Sc4Co5RhSn4 [Pm] was studied in DFT (r2SCAN), where its mean bond length at the Rh site for 11-fold coordination equals 2.805 Å and its mean bond length at the Co site for 11-fold coordination equals 2.763 Å.